With HSE06, we obtain for BiI3-type iron trichloride a calculated min. direct gap of 2.95 eV.

Calculations on NbPd14Zn intermetallic (P4/mmm) with r2SCAN yield an intensity reflection coefficient at 450 nm of 64 %, an intensity reflection coefficient at 550 nm of 67 %, an intensity reflection coefficient at 633 nm of 70 % and an intensity reflection coefficient at 650 nm of 71 %.

With r2SCAN, we obtain for palladium rhodium telluride (PdRhTe) (P21/m) a calculated Eg of 0.00 eV.

With r2SCAN, we obtain for Pd4AgBi intermetallic (C2/m) a modulus of elasticity in shear of 33.3 GPa, a modulus of elasticity in tension of 92.5 GPa, a Poisson's ratio ν of 0.39, a crystallographic density Dx of 12.2 g cm⁻³, an incompressibility K of 140 GPa and a universal elastic anisotropy index of 1.2.